First-principles data

* orthorhombic K$_2$TaTcO$_5$F (Cmmm): r²SCAN bulk modulus 163 GPa